Calculated properties

| Formula | Space group | Case | lab value | Method | Remark | Result |
|---|---|---|---|---|---|---|
| orthorhombic Hf2CdN | No. 63 | - | - | HSE06 | - | frequency of the lowest Γ-point optical mode (negative values denote imaginary frequencies) 59.10 cm^-1 |
| rhombohedral ordered Sc0.4In0.4Al0.2N | No. 160 | at 4 GPa | - | PBEsol | - | frequency of the lowest Γ-point optical mode (negative values denote imaginary frequencies) 87.47 cm^-1; relative permittivity εr (electronic contribution, averaged over directions) 8.467; n_avg (long-wavelength limit, mean over directions) 2.910; linear birefringence (e-ray index minus o-ray index) -0.034 |
| orthorhombic Ca3Fe2O5 | No. 71 | - | - | PET-OMat-S (machine-learned potential) | - | frequency of the lowest Γ-point optical mode (negative values denote imaginary frequencies) -67.46 cm^-1 |
| double perovskite NaLa2TaO6 | - | - | - | PBEsol | - | frequency of the lowest Γ-point optical mode (negative values denote imaginary frequencies) 58.74 cm^-1 |
| tetragonal MgIn2GeN4 | No. 121 | - | - | PET-OMAD-S (machine-learned potential) | - | frequency of the lowest Γ-point optical mode (negative values denote imaginary frequencies) 131.8 cm^-1 |
| orthorhombic ordered CaTe0.2Se0.8 | No. 71 | at 1 GPa | - | PBEsol | - | frequency of the lowest Γ-point optical mode (negative values denote imaginary frequencies) 65.52 cm^-1; relative permittivity εr (electronic contribution, averaged over directions) 6.147; n_avg (long-wavelength limit, mean over directions) 2.479 |
| rhombohedral ordered Ge0.6Si0.4 | No. 166 | +4.5% biaxial strain in the (0001) plane, other dimensions held | - | GFN1-xTB (tight binding) | - | frequency of the lowest Γ-point optical mode (negative values denote imaginary frequencies) 45.85 cm^-1 |
| trigonal W3RuN4 | No. 156 | - | - | PET-OMat-S (machine-learned potential) | - | frequency of the lowest Γ-point optical mode (negative values denote imaginary frequencies) 42.99 cm^-1 |
| ZnTe | F-43m | +1.5% shear strain between [110] and [001] | unstrained ZnTe (F-43m): electronic permittivity = 7.3 (optical dielectric constant); unstrained ZnTe (zincblende, F-43m): refractive index = 2.8 (at 1030 nm) | r2SCAN | - | frequency of the lowest Γ-point optical mode (negative values denote imaginary frequencies) 174.6 cm^-1; relative permittivity εr (electronic contribution, averaged over directions) 7.853; n_avg (long-wavelength limit, mean over directions) 2.802 |
| monoclinic ZnMoO4 | No. 15 | - | - | PET-OMat-S (machine-learned potential) | - | frequency of the lowest Γ-point optical mode (negative values denote imaginary frequencies) -42.52 cm^-1 |
| trigonal Ba3Mg2Cu2P4 | No. 164 | - | - | MACE-MPA-0 (machine-learned potential) | - | frequency of the lowest Γ-point optical mode (negative values denote imaginary frequencies) 52.23 cm^-1 |
| orthorhombic ordered Ge0.5Si2.5C | No. 25 | +3.6% uniaxial strain along [100], other dimensions held | - | PBEsol | - | frequency of the lowest Γ-point optical mode (negative values denote imaginary frequencies) 97.23 cm^-1 |
| orthorhombic V3TiC4 | No. 65 | - | - | PBEsol | - | frequency of the lowest Γ-point optical mode (negative values denote imaginary frequencies) 148.5 cm^-1; electron-phonon coupling strength λ 0.739; 300 K electron mean free path 2.955 nm |
| tetragonal Y2FeZnC | No. 123 | +3.6% uniaxial strain along [110], other dimensions held | - | r2SCAN | - | frequency of the lowest Γ-point optical mode (negative values denote imaginary frequencies) 49.95 cm^-1 |
| tetragonal CoNiCd2 | No. 123 | - | - | PBEsol | - | frequency of the lowest Γ-point optical mode (negative values denote imaginary frequencies) 56.21 cm^-1 |
| Ag2ZnSiS4 | Pmn21 | +1% biaxial strain in the (001) plane | - | PBEsol | - | frequency of the lowest Γ-point optical mode (negative values denote imaginary frequencies) 36.23 cm^-1 |
| Al3Ga2PAs4 | Imm2 | - | - | HSE12 | - | frequency of the lowest Γ-point optical mode (negative values denote imaginary frequencies) 72.13 cm^-1 |
| hexagonal VPdGe | No. 189 | - | - | PBEsol | not the ground state | frequency of the lowest Γ-point optical mode (negative values denote imaginary frequencies) -102.1 cm^-1 |
| tetragonal Cu2SiO4 | No. 122 | +1.6% biaxial strain in the (001) plane | - | PET-OMat-S (machine-learned potential) | - | frequency of the lowest Γ-point optical mode (negative values denote imaginary frequencies) 65.41 cm^-1 |
| orthorhombic CaZn2O3 | No. 71 | - | - | MACE-MPA-0 (machine-learned potential) | - | frequency of the lowest Γ-point optical mode (negative values denote imaginary frequencies) -120.2 cm^-1 |
| MoPt | P-6m2 | - | - | PBEsol | - | frequency of the lowest Γ-point optical mode (negative values denote imaginary frequencies) 151.5 cm^-1; basal-plane resistivity due to electron-phonon scattering at 300 K 9.369 uOhm cm; phonon contribution to the c-axis resistivity at 300 K 12.36 uOhm cm; electron-phonon coupling strength λ 0.544; 300 K electron mean free path 7.632 nm |
| CaWO4 | P2/c | -0.8% biaxial strain in the (100) plane | unstrained CaWO4 (scheelite, I41/a): electronic permittivity = 3.75 (along c), refractive index = 1.92 (at 589 nm, mean index) | r2SCAN | - | frequency of the lowest Γ-point optical mode (negative values denote imaginary frequencies) 84.01 cm^-1; relative permittivity εr (electronic contribution, averaged over directions) 3.926; n_avg (long-wavelength limit, mean over directions) 1.981 |
| tetragonal BaAuGe3 | No. 107 | - | - | PBEsol | - | frequency of the lowest Γ-point optical mode (negative values denote imaginary frequencies) 76.81 cm^-1 |
| rhombohedral InB4NAs4 | No. 160 | +2.4% biaxial strain in the (10-10) plane, other dimensions held | - | PBEsol | - | frequency of the lowest Γ-point optical mode (negative values denote imaginary frequencies) 64.78 cm^-1 |
| trigonal CsYS2O8 | No. 164 | - | - | r²SCAN+D3(BJ)-ATM | - | frequency of the lowest Γ-point optical mode (negative values denote imaginary frequencies) -64.06 cm^-1; relative permittivity εr (electronic contribution, averaged over directions) 2.340; n_avg (long-wavelength limit, mean over directions) 1.530; linear birefringence (e-ray index minus o-ray index) -0.016 |
| TiAl3-type TaNi3 | - | +2.4% biaxial strain in the (100) plane | - | PET-OMat-S (machine-learned potential) | - | frequency of the lowest Γ-point optical mode (negative values denote imaginary frequencies) 149.2 cm^-1 |
| tetragonal BaCo2Sb2 | No. 139 | on the lattice of BaRh2Sb2 | - | HSE06 | doubtful: the run may have ended in a false, metastable or unconverged electronic or spin state | frequency of the lowest Γ-point optical mode (negative values denote imaginary frequencies) -450.9 cm^-1 |
| rhombohedral Sc2SiSe | No. 166 | - | - | MACE-MPA-0 (machine-learned potential) | - | frequency of the lowest Γ-point optical mode (negative values denote imaginary frequencies) 158.6 cm^-1 |
| orthorhombic ordered Cd0.2Hg0.8Te | No. 44 | - | - | PET-OMat-S (machine-learned potential) | - | frequency of the lowest Γ-point optical mode (negative values denote imaginary frequencies) 24.06 cm^-1 |
| orthorhombic SiS2 | No. 58 | - | - | optB88-vdW | - | frequency of the lowest Γ-point optical mode (negative values denote imaginary frequencies) -212.2 cm^-1 |
| orthorhombic ordered Ga0.5Al0.5BSb2 | No. 25 | +2% biaxial strain in the (001) plane | - | PET-OMat-S (machine-learned potential) | - | frequency of the lowest Γ-point optical mode (negative values denote imaginary frequencies) 64.76 cm^-1 |
| tetragonal ordered In0.5Al0.5P | No. 122 | - | - | HISS+SOC | - | frequency of the lowest Γ-point optical mode (negative values denote imaginary frequencies) 93.06 cm^-1 |